single water molecule incorporated molecularly or as two hydroxyl groups in amorphous indium gallium zinc oxide (In:Ga:Zn = 2:1:2), at a site beside a void where it rests at charge 0 as two hydroxyls, with O bonded to Ga at 2.10 Å, Zn at 2.19 Å, In at 2.28 Å, and O bonded to Ga at 1.92 Å, Zn at 2.20 Å, In at 2.22 Å
functional: HSE
remark: a learned potential made the glass; not checked against measurements, and a related check on crystals missed; one site in one model
ΔE(molecule → 2 OH): 0.05 eV

a-In2O3 + 1 H2O (incorporated molecularly or as 2 OH), at a site beside a void where it rests at charge 0 as two hydroxyls, with O bonded to In at 2.20 Å, In at 2.23 Å, and O bonded to In at 2.20 Å, In at 2.35 Å, In at 2.42 Å
functional: HSE
remark: a learned potential made the glass; not checked against measurements, and a related check on crystals missed; one site in one model
ΔE(molecule → 2 OH): -0.60 eV

one added water molecule (whole or as two hydroxyls) in amorphous In-Zn oxide (In:Zn = 1:3), at a site beside a void where it rests at charge 0 as two hydroxyls, with O bonded to Zn at 2.01 Å, Zn at 2.04 Å, Zn at 2.06 Å, and O bonded to Zn at 2.04 Å, Zn at 2.08 Å, Zn at 2.09 Å
functional: HISS
remark: a learned potential made the glass; not checked against measurements, and a related check on crystals missed; one site in one model
ΔE(molecule → 2 OH): -1.32 eV

one added water molecule (whole or as two hydroxyls) in amorphous Ga-Zn oxide (Ga:Zn = 1:2), at a site beside a void where it rests at charge 0 as two hydroxyls, with O bonded to Ga at 1.87 Å, Zn at 1.98 Å, and O bonded to Zn at 1.95 Å, Zn at 2.03 Å, Zn at 2.05 Å
functional: DD-PBE0
remark: a learned potential made the glass; not checked against measurements, and a related check on crystals missed; one site in one model; includes a lasting rearrangement of the glass
ΔE(molecule → 2 OH): -0.78 eV

H2O/2OH defect from one additional water molecule in reduced-density a-InGaZnO4 (4.75 g/cm³), at a site beside a void where it rests at charge 0 as two hydroxyls, with O bonded to Zn at 2.00 Å, In at 2.30 Å, In at 2.51 Å, and O bonded to Zn at 2.01 Å, In at 2.19 Å
functional: HSE
remark: a learned potential made the glass; not checked against measurements, and a related check on crystals missed; one site in one model
ΔE(molecule → 2 OH): -0.16 eV

one added water molecule (whole or as two hydroxyls) in amorphous In-Ga-Zn oxide (In:Ga:Zn = 5:1:3), at a site beside a void where it rests at charge 0 as two hydroxyls, with O bonded to In at 2.11 Å, Zn at 2.12 Å, In at 2.28 Å, and O bonded to Zn at 2.13 Å, In at 2.28 Å, Zn at 2.37 Å, Zn at 2.50 Å
functional: HISS
remark: a learned potential made the glass; not checked against measurements, and a related check on crystals missed; one site in one model
ΔE(molecule → 2 OH): -0.99 eV

one added water molecule (whole or as two hydroxyls) in amorphous In-Zn oxide (In:Zn = 1:1), at a site beside a void where it rests at charge 0 as two hydroxyls, with O bonded to Zn at 1.98 Å, Zn at 2.08 Å, In at 2.32 Å, and O bonded to Zn at 2.03 Å, Zn at 2.03 Å, In at 2.24 Å
functional: HSE06 (relaxed in HSE06)
remark: a learned potential made the glass; not checked against measurements, and a related check on crystals missed; one site in one model; includes a lasting rearrangement of the glass
ΔE(molecule → 2 OH): -1.56 eV

single water molecule incorporated molecularly or as two hydroxyl groups in amorphous indium gallium zinc oxide (In:Ga:Zn = 1:1:2), at a site beside a void where it rests at charge 0 as two hydroxyls, with O bonded to Ga at 1.91 Å, In at 2.13 Å, and O bonded to Zn at 1.98 Å, In at 2.21 Å
functional: HSE
remark: a learned potential made the glass; not checked against measurements, and a related check on crystals missed; one site in one model; includes a lasting rearrangement of the glass
ΔE(molecule → 2 OH): -0.27 eV

one added water molecule (whole or as two hydroxyls) in amorphous Ga2O3, at a site beside a void where it rests at charge 0 as two hydroxyls, with O bonded to Ga at 1.89 Å, Ga at 1.92 Å, and O bonded to Ga at 1.93 Å, Ga at 2.14 Å
functional: DD-PBE0
remark: a learned potential made the glass; not checked against measurements, and a related check on crystals missed; one site in one model
ΔE(molecule → 2 OH): -0.97 eV

single water molecule incorporated molecularly or as two hydroxyl groups in amorphous indium gallium zinc oxide (In:Ga:Zn = 1:4:1), at a site beside a void where it rests at charge 0 as two hydroxyls, with O bonded to Ga at 2.01 Å, In at 2.11 Å, and O bonded to Ga at 1.93 Å, In at 2.33 Å
functional: r²SCAN
remark: a learned potential made the glass; not checked against measurements, and a related check on crystals missed; one site in one model
ΔE(molecule → 2 OH): -0.57 eV

one added water molecule (whole or as two hydroxyls) in amorphous In-Ga-Zn oxide (In:Ga:Zn = 3:1:1), at a site beside a void where it rests at charge 0 as two hydroxyls, with O bonded to Zn at 2.05 Å, In at 2.10 Å, In at 2.53 Å, and O bonded to In at 2.19 Å, In at 2.22 Å, In at 2.33 Å
functional: r²SCAN
remark: a learned potential made the glass; not checked against measurements, and a related check on crystals missed; one site in one model
ΔE(molecule → 2 OH): -0.43 eV

single water molecule incorporated molecularly or as two hydroxyl groups in amorphous indium gallium zinc oxide (In:Ga:Zn = 1:1:4), at a site beside a void where it rests at charge 0 as two hydroxyls, with O bonded to Zn at 2.06 Å, Zn at 2.14 Å, In at 2.20 Å, and O bonded to Zn at 2.06 Å, In at 2.20 Å
functional: HISS
remark: a learned potential made the glass; not checked against measurements, and a related check on crystals missed; one site in one model
ΔE(molecule → 2 OH): -2.10 eV

single water molecule incorporated molecularly or as two hydroxyl groups in amorphous indium gallium zinc oxide (In:Ga:Zn = 5:1:6), averaged over sites lining the voids
functional: DD-PBE0
remark: a learned potential made the glass; not checked against measurements, and a related check on crystals missed
ΔE(molecule → 2 OH): -0.52 eV

one added water molecule (whole or as two hydroxyls) in amorphous In-Ga oxide (In:Ga = 1:1), at a site beside a void where it rests at charge 0 as two hydroxyls, with O bonded to In at 2.13 Å, In at 2.21 Å, and O bonded to In at 2.13 Å, In at 2.14 Å
functional: HSE06 (relaxed in HSE06)
remark: a learned potential made the glass; not checked against measurements, and a related check on crystals missed; one site in one model
ΔE(molecule → 2 OH): -0.55 eV